Compound, Case, Theory, Remark, Result
SiO2 on a 4H-SiC(1-100) substrate, "interstitial C (charge 0; 1.1 Å into the amorphous SiO2 from the interface; nearest its centre are C at 0.0 Å, O at 1.3 Å and O at 1.3 Å) in a stack", PBEsol on HSE06 geometries, atoms' shifts narrowly missed their lab check; one small model of the interface, "initial-state ΔBE(O 1s) due to the defect (single atom, lower ΔBE of 2 site types 1.3 Å from defect center) 1.34 eV; initial-state O 1s BE shift due to the defect for the atom with the higher of 2 distinct values 1.3 Å from its center 1.87 eV; Si 2p ΔBE due to the defect (initial state, single atom, r = 1.9 Å from the defect centre) 0.27 eV; O 1s ΔBE due to the defect (initial state, single atom, r = 2.5 Å from the defect centre) 0.65 eV; Si 2p ΔBE due to the defect (initial state, single atom, r = 2.6 Å from the defect centre) 0.36 eV; Si 2p ΔBE due to the defect (initial state, single atom, r = 2.8 Å from the defect centre) 0.76 eV"
SiO2 on polar-face GaN, "O vacancy with added H (charge +3; 1.6 Å into the amorphous SiO2 from the interface at the Ga face (0001) of GaN; nearest its centre are H at 0.0 Å, O at 1.0 Å and O at 1.9 Å) in a stack", PBEsol on HSE06 geometries, atoms' shifts narrowly missed their lab check; one small model of the interface; atoms move off their sites; the passivant doesn't stay bonded at the defect, "O 1s ΔBE due to the defect (initial state, single atom, r = 1.0 Å from the defect centre) 3.85 eV; O 1s ΔBE due to the defect (initial state, single atom, r = 1.9 Å from the defect centre) 2.33 eV; Si 2p ΔBE due to the defect (initial state, single atom, r = 2.3 Å from the defect centre) 2.23 eV; Ga 2p ΔBE due to the defect (initial state, single atom, r = 2.6 Å from the defect centre) 1.81 eV; O 1s ΔBE due to the defect (initial state, single atom, r = 2.6 Å from the defect centre) 1.77 eV; Si 2p ΔBE due to the defect (initial state, single atom, r = 2.6 Å from the defect centre) 2.35 eV"
HfO2-on-silicon system with (001) substrate orientation, "Si dangling bond (backed by two Si and one O) with P in place of the Si (charge 0; 0.4 Å into the Si from the interface; nearest its centre are P at 0.0 Å, O at 1.7 Å and Si at 2.3 Å) in a stack", PBEsol on HSE06 geometries, atoms' shifts narrowly missed their lab check; one small model of the interface, "initial-state contribution to the defect-induced O 1s binding-energy shift ΔEB, averaged over 2 atoms at a distance of 4.1 Å from the defect center -0.02 eV"
TaN(001)/a-SiO2/TaN(001) stack with 4.0 extra O atoms per nm², "O on N's site (in the electrode's outer plane; nearest its centre are O at 0.0 Å, Ta at 2.2 Å and Ta at 2.3 Å) in a stack", PBEsol on r2SCAN geometries, atoms' shifts narrowly missed their lab check; one small model of the interface, "O 1s ΔBE due to the defect (initial state, single atom, r = 3.2 Å from the defect centre) -0.05 eV; N 1s ΔBE due to the defect (initial state, single atom, r = 3.3 Å from the defect centre) 0.10 eV"
m-phase HfO2(010) film between TiN(001) contacts with 7.5 added oxygen atoms per square nanometer, "C on O's site (1.0 Å outside the electrode's outer plane; nearest its centre are C at 0.0 Å, O at 1.4 Å and N at 1.4 Å) in a stack", PBEsol on r2SCAN geometries, atoms' shifts narrowly missed their lab check; one small model of the interface; includes a wider rearrangement of the stack; atoms move off their sites, "initial-state O 1s BE shift due to the defect for the atom with the higher of 2 distinct values 2.7 Å from its center 0.05 eV; N 1s ΔBE due to the defect (initial state, single atom, r = 2.8 Å from the defect centre) 0.16 eV; Ti 2p ΔBE due to the defect (initial state, single atom, r = 2.9 Å from the defect centre) 0.04 eV; Ti 2p ΔBE due to the defect (initial state, single atom, r = 3.0 Å from the defect centre) 0.12 eV; Hf 4f ΔBE due to the defect (initial state, single atom, r = 3.1 Å from the defect centre) 0.04 eV; N 1s ΔBE due to the defect (initial state, single atom, r = 3.1 Å from the defect centre) 0.04 eV"
bilayer of a-Al2O3 on top of a-SiO2, "O vacancy with added 2 H (charge +2; 1.8 Å into the amorphous Al2O3 from the interface; nearest its centre are O at 1.3 Å, H at 1.3 Å and Al at 1.9 Å) in a stack", PBEsol on HSE06 geometries, atoms' shifts narrowly missed their lab check; one small model of the interface; includes a wider rearrangement of the stack, "O 1s ΔBE due to the defect (initial state, single atom, r = 1.3 Å from the defect centre) 2.15 eV; Al 2p ΔBE due to the defect (initial state, single atom, r = 1.9 Å from the defect centre) 1.14 eV; Al 2p ΔBE due to the defect (initial state, single atom, r = 2.0 Å from the defect centre) 1.05 eV; Al 2p ΔBE due to the defect (initial state, single atom, r = 2.1 Å from the defect centre) 1.17 eV; O 1s ΔBE due to the defect (initial state, single atom, r = 2.2 Å from the defect centre) 0.53 eV; O 1s ΔBE due to the defect (initial state, single atom, r = 2.4 Å from the defect centre) 0.84 eV"
bilayer of a-HfO2 on top of a-InGaZnO4, "Ga vacancy with added 2 H (charge -1; 4.0 Å into the amorphous InGaZnO4 from the interface; nearest its centre are In at 0.4 Å, O at 2.0 Å and O at 2.1 Å) in a stack", PBEsol on HSE06 geometries, atoms' shifts narrowly missed their lab check; one small model of the interface; includes a wider rearrangement of the stack; the passivant doesn't stay bonded at the defect, "initial-state ΔBE(O 1s) due to the defect (single atom, lower ΔBE of 2 site types 3.7 Å from defect center) -0.58 eV; initial-state O 1s BE shift due to the defect for the atom with the higher of 2 distinct values 3.7 Å from its center 0.15 eV; O 1s ΔBE due to the defect (initial state, single atom, r = 3.8 Å from the defect centre) 0.93 eV; initial-state ΔBE(In 3d) due to the defect (single atom, lower ΔBE of 2 site types 3.9 Å from defect center) -0.24 eV; initial-state In 3d BE shift due to the defect for the atom with the higher of 2 distinct values 3.9 Å from its center 0.20 eV; Zn 2p ΔBE due to the defect (initial state, single atom, r = 4.0 Å from the defect centre) 0.03 eV"
1L WSe2 covered by amorphous HfO2, "interstitial H (charge -1; 1.2 Å into the amorphous HfO2 from the interface; nearest its centre are H at 0.0 Å, Hf at 1.9 Å and O at 2.6 Å) in a stack", PBEsol on HSE06+D3(BJ) geometries, atoms' shifts narrowly missed their lab check; one small model of the interface, "O 1s ΔBE due to the defect (initial state, single atom, r = 3.5 Å from the defect centre) -0.41 eV; O 1s ΔBE due to the defect (initial state, single atom, r = 3.6 Å from the defect centre) -0.32 eV; O 1s ΔBE due to the defect (initial state, single atom, r = 3.8 Å from the defect centre) -0.19 eV; O 1s ΔBE due to the defect (initial state, single atom, r = 3.9 Å from the defect centre) -0.20 eV; initial-state contribution to the defect-induced Se 3d binding-energy shift ΔEB, averaged over 2 atoms at a distance of 4.0 Å from the defect center -0.12 eV; Hf 4f ΔBE due to the defect (initial state, single atom, r = 4.0 Å from the defect centre) -0.34 eV"
GeO2-on-germanium system with (001) substrate orientation, "interstitial H (charge -1; 2.6 Å into the amorphous GeO2 from the interface; nearest its centre are H at 0.0 Å, O at 1.0 Å and O at 2.3 Å) in a stack", PBEsol on HSE06 geometries, "atoms' shifts narrowly missed their lab check; one small model of the interface; atoms move off their sites; the H stays a proton, with its electrons on the stack's own atoms", "O 1s ΔBE due to the defect (initial state, single atom, r = 1.0 Å from the defect centre) -0.33 eV; O 1s ΔBE due to the defect (initial state, single atom, r = 2.3 Å from the defect centre) 0.13 eV; Ge 2p ΔBE due to the defect (initial state, single atom, r = 2.3 Å from the defect centre) -0.38 eV; initial-state ΔBE(O 1s) due to the defect (single atom, lower ΔBE of 2 site types 2.8 Å from defect center) 0.01 eV; initial-state O 1s BE shift due to the defect for the atom with the higher of 2 distinct values 2.8 Å from its center 0.11 eV; O 1s ΔBE due to the defect (initial state, single atom, r = 3.0 Å from the defect centre) -0.35 eV"
monoclinic HfO2(001) on amorphous SiO2, "O vacancy with 2 Al in place of 2 Hf beside it (charge +2; 1.2 Å into the monoclinic HfO2 from the interface; nearest its centre are O at 2.2 Å, O at 2.2 Å and O at 2.3 Å) in a stack", PBEsol on HSE06 geometries, atoms' shifts narrowly missed their lab check; one small model of the interface; atoms move off their sites, "initial-state ΔBE(O 1s) due to the defect (single atom, lower ΔBE of 2 site types 2.2 Å from defect center) 0.07 eV; initial-state O 1s BE shift due to the defect for the atom with the higher of 2 distinct values 2.2 Å from its center 0.42 eV; O 1s ΔBE due to the defect (initial state, single atom, r = 2.3 Å from the defect centre) 0.68 eV; O 1s ΔBE due to the defect (initial state, single atom, r = 2.4 Å from the defect centre) 0.46 eV; O 1s ΔBE due to the defect (initial state, single atom, r = 2.8 Å from the defect centre) 2.99 eV; Si 2p ΔBE due to the defect (initial state, single atom, r = 2.9 Å from the defect centre) 0.46 eV"
amorphous HfO2 on amorphous InGaZn4O7, "O vacancy with added 2 H (charge +4; 1.0 Å into the amorphous InGaZn4O7 from the interface; nearest its centre are In at 2.1 Å, H at 2.1 Å and O at 2.3 Å) in a stack", PBEsol on HSE06 geometries, atoms' shifts narrowly missed their lab check; one small model of the interface; includes a wider rearrangement of the stack; the passivant doesn't stay bonded at the defect, "O 1s ΔBE due to the defect (initial state, single atom, r = 5.0 Å from the defect centre) 0.75 eV"
bilayer of a-Al2O3 on top of a-InGa3Zn2O8, "O vacancy (charge +2; 1.9 Å into the amorphous Al2O3 from the interface; nearest its centre are O at 2.0 Å, Al at 2.2 Å and Al at 2.3 Å) in a stack", PBEsol on HSE06 geometries, atoms' shifts narrowly missed their lab check; one small model of the interface, "initial-state O 1s BE shift due to the defect for the atom with the higher of 2 distinct values 2.8 Å from its center 1.00 eV; initial-state ΔBE(Al 2p) due to the defect (single atom, lower ΔBE of 2 site types 2.8 Å from defect center) 0.63 eV; initial-state Al 2p BE shift due to the defect for the atom with the higher of 2 distinct values 2.8 Å from its center 0.73 eV; defect-induced initial-state O 1s binding-energy shift for one atom 2.9 Å from the defect center (3rd highest value among 3 site types at that distance) 0.73 eV; defect-induced O 1s XPS binding energy shift in the initial-state approximation for an atom located 2.9 Å from the center of the defect, ranked 2nd of the 3 types there in descending order of value 0.83 eV; initial-state ΔBE(O 1s) due to the defect (single atom, highest ΔBE of 3 site types 2.9 Å from defect center) 0.92 eV"
film of SiO2 on (001) Si0.5Ge0.5 fully strained to Si, "O vacancy (charge 0; 4.5 Å into the amorphous SiO2 from the interface; nearest its centre are Si at 1.3 Å, Si at 1.3 Å and O at 2.2 Å) in a stack", PBEsol on HSE06 geometries, atoms' shifts narrowly missed their lab check; one small model of the interface; the alloy is an ordered stand-in, "O 1s ΔBE due to the defect (initial state, single atom, r = 4.1 Å from the defect centre) 0.00 eV; initial-state contribution to the defect-induced O 1s binding-energy shift ΔEB, averaged over 2 atoms at a distance of 4.2 Å from the defect center 0.00 eV"
Si(110)/SiO2/HfO2 stack, "O vacancy (charge 0; 0.6 Å into the amorphous SiO2 from the SiO2/HfO2 interface nearest the channel's upper face; nearest its centre are Si at 1.5 Å, O at 2.2 Å and Hf at 2.3 Å) in a stack", PBEsol on HSE06 geometries, atoms' shifts narrowly missed their lab check; one small model of the interface, "O 1s ΔBE due to the defect (initial state, single atom, r = 2.9 Å from the defect centre) 0.01 eV; O 1s ΔBE due to the defect (initial state, single atom, r = 3.1 Å from the defect centre) 0.10 eV; initial-state contribution to the defect-induced O 1s binding-energy shift ΔEB, averaged over 2 atoms at a distance of 3.2 Å from the defect center -0.03 eV; Si 2p ΔBE due to the defect (initial state, single atom, r = 3.4 Å from the defect centre) 0.01 eV; O 1s ΔBE due to the defect (initial state, single atom, r = 3.4 Å from the defect centre) -0.11 eV; Si 2p ΔBE due to the defect (initial state, single atom, r = 3.5 Å from the defect centre) -0.15 eV"
1L WS2 covered by amorphous HfO2, "interstitial H (charge +1; 5.8 Å into the amorphous HfO2 from the interface; nearest its centre are H at 0.0 Å, O at 1.0 Å and O at 2.3 Å) in a stack", PBEsol on HSE06+D3(BJ) geometries, atoms' shifts narrowly missed their lab check; one small model of the interface, "O 1s ΔBE due to the defect (initial state, single atom, r = 1.0 Å from the defect centre) 1.50 eV; initial-state contribution to the defect-induced O 1s binding-energy shift ΔEB, averaged over 3 atoms at a distance of 2.3 Å from the defect center 0.20 eV; initial-state contribution to the defect-induced O 1s binding-energy shift ΔEB, averaged over 2 atoms at a distance of 2.7 Å from the defect center 0.15 eV; defect-induced initial-state Hf 4f binding-energy shift for one atom 2.7 Å from the defect center (3rd highest value among 3 site types at that distance) 0.18 eV; defect-induced Hf 4f XPS binding energy shift in the initial-state approximation for an atom located 2.7 Å from the center of the defect, ranked 2nd of the 3 types there in descending order of value 0.27 eV; initial-state ΔBE(Hf 4f) due to the defect (single atom, highest ΔBE of 3 site types 2.7 Å from defect center) 0.34 eV"
a-Al2O3/bixbyite In2O3(001), "Fe on In's site with added H (charge +1; spin moment 5 μB; 3.8 Å into the bixbyite In2O3 from the interface; nearest its centre are Fe at 1.1 Å, H at 1.1 Å and O at 1.3 Å) in a stack", PBEsol on HSE06 geometries, atoms' shifts narrowly missed their lab check; one small model of the interface, "O 1s ΔBE due to the defect (initial state, single atom, r = 1.3 Å from the defect centre) 1.12 eV; O 1s ΔBE due to the defect (initial state, single atom, r = 1.6 Å from the defect centre) 0.36 eV; O 1s ΔBE due to the defect (initial state, single atom, r = 2.5 Å from the defect centre) 0.40 eV; initial-state ΔBE(O 1s) due to the defect (single atom, lower ΔBE of 2 site types 2.6 Å from defect center) 0.37 eV; initial-state O 1s BE shift due to the defect for the atom with the higher of 2 distinct values 2.6 Å from its center 0.54 eV; O 1s ΔBE due to the defect (initial state, single atom, r = 2.9 Å from the defect centre) 0.42 eV"